Simulation summary

Calculations on a neutral Bi vacancy in Y5Ag2Bi [I4/mcm] with r2SCAN yield a vacancy-induced Δμ_tot of 0.00 μB.
Calculations on the (001) TaZr2CN2 surface [I4/mmm] with r2SCAN yield a surface energy of 1.16 J m⁻².